According to r²SCAN+rVV10//rev-vdW-DF2, adsorbed CH₃ on the (321) surface of molybdenum (1.11 nm² of surface per periodic cell) has an average adsorption energy per adsorbate at a coverage of 10.8 nm⁻² (negative if bound) of -2.13 eV. According to optB88-vdW//rev-vdW-DF2, the CO/C54-TiSi₂(131) adlayer (Si/Ti-terminated substrate, axes a < b < c) (1.11 nm² of surface per periodic cell) (remark: not checked against measurements; the surface itself rearranges; a forced packing, past saturation) has an average adsorption energy per adsorbate at a coverage of 14.5 nm⁻² (negative if bound) of -0.70 eV. According to rev-vdW-DF2, the NO adlayer on the N-terminated ε-TaN(101̄1) surface (1.12 nm² of surface per periodic cell) (remark: not checked against measurements) has an average adsorption energy per adsorbate at a coverage of 0.9 nm⁻² (negative if bound) of -4.41 eV, an average adsorption energy per adsorbate at a coverage of 1.8 nm⁻² (negative if bound) of -4.42 eV, an average adsorption energy per adsorbate at a coverage of 2.7 nm⁻² (negative if bound) of -4.32 eV, an average adsorption energy per adsorbate at a coverage of 3.6 nm⁻² (negative if bound) of -4.20 eV and an average adsorption energy per adsorbate at a coverage of 4.5 nm⁻² (negative if bound) of -3.75 eV. At the optB88-vdW//rev-vdW-DF2 level, CH₃/Al₃Ta(110) adlayer system with Al termination (1.4 nm² of surface per periodic cell) (remark: not checked against measurements; the surface itself rearranges; at best metastable in rev-vdW-DF2) shows an average adsorption energy per adsorbate at a coverage of 10.0 nm⁻² (negative if bound) of -1.68 eV. According to optB88-vdW//rev-vdW-DF2, NH₃/NiAl(110), Al/Ni-terminated surface (0.94 nm² of surface per periodic cell) (remark: not checked against measurements) has an average adsorption energy per adsorbate at a coverage of 1.1 nm⁻² (negative if bound) of -0.88 eV, an average adsorption energy per adsorbate at a coverage of 2.1 nm⁻² (negative if bound) of -0.81 eV, an average adsorption energy per adsorbate at a coverage of 3.2 nm⁻² (negative if bound) of -0.72 eV, an average adsorption energy per adsorbate at a coverage of 4.3 nm⁻² (negative if bound) of -0.67 eV, an average adsorption energy per adsorbate at a coverage of 5.3 nm⁻² (negative if bound) of -0.54 eV and an average adsorption energy per adsorbate at a coverage of 6.4 nm⁻² (negative if bound) of -0.45 eV. According to rev-vdW-DF2, adsorbed CH₂CHCHCH₂ on the (111) surface of rhodium (1.01 nm² of surface per periodic cell) (remark: at best metastable in rev-vdW-DF2; a forced packing, past saturation) has an average adsorption energy per adsorbate at a coverage of 5.0 nm⁻² (negative if bound) of -0.82 eV. At the optB88-vdW//rev-vdW-DF2 level, CO/Al₃Sc(111), Al/Sc-terminated surface (1.16 nm² of surface per periodic cell) (remark: not checked against measurements; the surface itself rearranges; at best metastable in rev-vdW-DF2; lies above a mixture of thinner and denser layers in rev-vdW-DF2) shows an average adsorption energy per adsorbate at a coverage of 11.2 nm⁻² (negative if bound) of -0.79 eV. At the r²SCAN+rVV10//rev-vdW-DF2 level, an adlayer of NO on Ni/Si-terminated NiSi(010) (axes b < a < c) (1.16 nm² cell) (remark: not checked against measurements; at best metastable in rev-vdW-DF2) shows an average adsorption energy per adsorbate at a coverage of 13.9 nm⁻² (negative if bound) of -1.43 eV. At the RPBE//rev-vdW-DF2 level, adsorbed C₂H₄ on the (111) surface of iridium (1.03 nm² of surface per periodic cell) shows an average adsorption energy per adsorbate at a coverage of 6.8 nm⁻² (negative if bound) of 0.04 eV. At the optB88-vdW//rev-vdW-DF2 level, a layer of CO adsorbed on the silicon-terminated (101̄1) face of hexagonal-phase MoSi₂ (1.07 nm² of surface per periodic cell) (remark: not checked against measurements; the surface itself rearranges; at best metastable in rev-vdW-DF2) shows an average adsorption energy per adsorbate at a coverage of 13.1 nm⁻² (negative if bound) of -0.52 eV. At the r²SCAN+rVV10//rev-vdW-DF2 level, an adlayer of chd on Ru/Si-terminated CsCl-type RuSi(110) (0.97 nm² cell, chd: 1,3-cyclohexadiene) (remark: not checked against measurements; a forced packing, past saturation) shows an average adsorption energy per adsorbate at a coverage of 4.1 nm⁻² (negative if bound) of -0.42 eV. At the RPBE//rev-vdW-DF2 level, an adlayer of tmeda on Ni(111) (1.32 nm² cell, tmeda: tetramethylethylenediamine) (remark: not checked against measurements) shows an average adsorption energy per adsorbate at a coverage of 0.8 nm⁻² (negative if bound) of 0.36 eV, an average adsorption energy per adsorbate at a coverage of 1.5 nm⁻² (negative if bound) of 0.52 eV, an average adsorption energy per adsorbate at a coverage of 2.3 nm⁻² (negative if bound) of 0.66 eV and an average adsorption energy per adsorbate at a coverage of 3.0 nm⁻² (negative if bound) of 0.65 eV. According to RPBE//rev-vdW-DF2, CO/CoSi₂(110), Co/Si-terminated surface (1.21 nm² of surface per periodic cell) (remark: not checked against measurements) has an average adsorption energy per adsorbate at a coverage of 9.9 nm⁻² (negative if bound) of -0.88 eV and an average adsorption energy per adsorbate at a coverage of 10.7 nm⁻² (negative if bound) of -0.72 eV. At the RPBE//rev-vdW-DF2 level, a cod adlayer on Cu(111) (0.9 nm² cell, cod: 1,5-cyclooctadiene) (remark: not checked against measurements; at best metastable in rev-vdW-DF2) shows an average adsorption energy per adsorbate at a coverage of 3.3 nm⁻² (negative if bound) of 1.02 eV. According to r²SCAN+rVV10//rev-vdW-DF2, an adlayer of NH3 on Si-terminated PtSi(011) (axes b < a < c) (1.58 nm² cell) (remark: not checked against measurements) has an average adsorption energy per adsorbate at a coverage of 0.6 nm⁻² (negative if bound) of -1.42 eV, an average adsorption energy per adsorbate at a coverage of 2.5 nm⁻² (negative if bound) of -1.21 eV, an average adsorption energy per adsorbate at a coverage of 3.8 nm⁻² (negative if bound) of -0.94 eV and an average adsorption energy per adsorbate at a coverage of 5.1 nm⁻² (negative if bound) of -0.75 eV. At the rev-vdW-DF2 level, an adlayer of NH3 on Mo/N-terminated β-Mo2N(001) (1.08 nm² cell) (remark: not checked against measurements) shows an average adsorption energy per adsorbate at a coverage of 0.9 nm⁻² (negative if bound) of -1.28 eV, an average adsorption energy per adsorbate at a coverage of 3.7 nm⁻² (negative if bound) of -1.15 eV, an average adsorption energy per adsorbate at a coverage of 5.6 nm⁻² (negative if bound) of -1.05 eV, an average adsorption energy per adsorbate at a coverage of 7.4 nm⁻² (negative if bound) of -0.94 eV and an average adsorption energy per adsorbate at a coverage of 8.3 nm⁻² (negative if bound) of -0.89 eV.